First-principles data

The (101) surface of WNi3Zn2 [P4/mmm] (7.7 Å film) was studied in r2SCAN, where its mean NN distance equals 2.462 Å, its slab thickness d between the centres of the outermost atoms equals 6.863 Å and its separation of the closest pair of atoms equals 2.425 Å.
the Ag<sub>3</sub>Al<sub>7</sub>(110) surface [C2/m, monoclinic] (5.8 Å film) was studied in r2SCAN, where its mean NN distance equals 2.646 Å, its slab thickness d between the centres of the outermost atoms equals 5.504 Å and its separation of the closest pair of atoms equals 2.625 Å.
Within PBEsol, a slab cut parallel to the (001) plane of ordered Mg<sub>0.5</sub>Zn<sub>0.5</sub>O (about 12 Å thick ({110} on the underlying cubic axes), with Cd for the outermost Zn) is found to have a mean NN distance of 2.102 Å, a vertical height h between the lowest and highest atoms of 10.88 Å and a distance from a substituent to the closest unsubstituted atom of the slab of 2.131 Å.
Within r2SCAN, the LaTaSi<sub>3</sub>(11-20) surface [P6<sub>3</sub>/mmc, hexagonal] (12.4 Å film) is found to have a mean NN distance of 2.556 Å, a slab thickness d between the centres of the outermost atoms of 11.76 Å and a separation of the closest pair of atoms of 2.349 Å.
Within HSE06, the BaBiS<sub>2</sub>F(101) surface [P4/nmm, tetragonal] (11.8 Å film) is found to have a mean NN distance of 2.538 Å, a slab thickness d between the centres of the outermost atoms of 10.89 Å and a separation of the closest pair of atoms of 2.420 Å.
the Ir<sub>2</sub>CoZn(100) surface [I-4m2, tetragonal] (3.7 Å film) was studied in r2SCAN, where its mean NN distance equals 2.472 Å, its slab thickness d between the centres of the outermost atoms equals 3.636 Å and its separation of the closest pair of atoms equals 2.429 Å.
the VTaNbC<sub>3</sub>(110) surface [I4mm, tetragonal] (8.7 Å film) was studied in r2SCAN, where its mean NN distance equals 2.072 Å, its slab thickness d between the centres of the outermost atoms equals 6.686 Å and its separation of the closest pair of atoms equals 1.945 Å.
Within HSE06, the ordered Mg<sub>0.4</sub>Zn<sub>0.6</sub>S<sub>0.2</sub>Se<sub>0.8</sub>(010) surface [Cm, monoclinic] (8.1 Å film) is found to have a mean NN distance of 2.401 Å, a slab thickness d between the centres of the outermost atoms of 6.637 Å and a separation of the closest pair of atoms of 2.270 Å.
A (100) film of SrTiN2 (about 10 Å thick, with Ge for the outermost Ti) was studied in PBEsol, where its mean NN distance equals 2.032 Å, its vertical height h between the lowest and highest atoms equals 7.686 Å and its distance from a substituent to the closest unsubstituted atom of the slab equals 1.780 Å.
Within r2SCAN, the NbP<sub>2</sub>(110) surface [C2/m, monoclinic] (6.0 Å film) is found to have a mean NN distance of 2.397 Å, a slab thickness d between the centres of the outermost atoms of 5.185 Å and a separation of the closest pair of atoms of 2.199 Å.
the Ba<sub>2</sub>PdGe(11-20) surface [R3m, rhombohedral] (6.7 Å film) was studied in r2SCAN, where its mean NN distance equals 2.866 Å, its slab thickness d between the centres of the outermost atoms equals 4.736 Å and its separation of the closest pair of atoms equals 2.493 Å.
Within HSE06+D3, a 2D form of AsNbO<sub>4</sub> [P-1, triclinic] (1 layer) is found to have a mean NN distance of 1.808 Å, a vertical height h between the lowest and highest atoms of 4.136 Å, a lattice parameter a of 6.412 Å and a lattice parameter b of 7.901 Å.
The (110) surface of tetragonal GeP [I4mm] (10.0 Å film) was studied in r2SCAN, where its mean NN distance equals 2.387 Å, its slab thickness d between the centres of the outermost atoms equals 7.437 Å and its separation of the closest pair of atoms equals 2.377 Å.
Within PBEsol, the VGe<sub>2</sub>O<sub>6</sub>(001) surface [C2/c, monoclinic] (7.8 Å film) is found to have a mean NN distance of 1.742 Å, a slab thickness d between the centres of the outermost atoms of 8.175 Å and a separation of the closest pair of atoms of 1.651 Å.
the BSi<sub>2</sub>As(110) surface [I-42d, tetragonal] (9.0 Å film) was studied in r2SCAN, where its mean NN distance equals 2.055 Å, its slab thickness d between the centres of the outermost atoms equals 7.687 Å and its separation of the closest pair of atoms equals 1.895 Å.
The (110) surface of Ta5Cr [C2/m] (9.1 Å film) was studied in r2SCAN, where its mean NN distance equals 2.608 Å, its slab thickness d between the centres of the outermost atoms equals 7.824 Å and its separation of the closest pair of atoms equals 2.472 Å.